| Formula | Symmetry | Method | States at the Fermi level [per eV per atom] |
|---|---|---|---|
| La5Mg4Ag | P4/mmm | r²SCAN | 0.80 |
| HfPdSb (hafnium palladium antimonide) | Pnma | r²SCAN | 0.33 |
| Pd7SnAs2 (palladium tin arsenide) | I4/mmm | r²SCAN | 0.53 |
| Ba2Pd4SnSb3 | P-4m2 | r²SCAN | 0.50 |
| Sr-In-Ga compound SrIn6Ga2 | P4/mmm | r²SCAN | 0.43 |
| La2FeCo3Si4 | P-4m2 | r²SCAN | 0.55 |
| Al1 C2 Ge1 Ta4 | P-6m2 | r²SCAN | 0.33 |
| Fe-Rh-Ga compound FeRh5Ga2 | I4/mmm | r²SCAN | 0.65 |